- Ag1 Sn1 Te3 (#12): r2SCAN+rVV10 interband ε2 (0.5 eV) 34, interband ε2 (0.75 eV) 27, interband ε2 (1 eV) 20, interband ε2 (1.25 eV) 17, interband ε2 (1.5 eV) 18, interband ε2 (2 eV) 14